Calculated properties

With vdW-DF3-opt1, we obtain for AsSn₃Te₂ (001) (space group #12) (19.7 Å thick film) a calculated electronic band gap of 0.00 eV.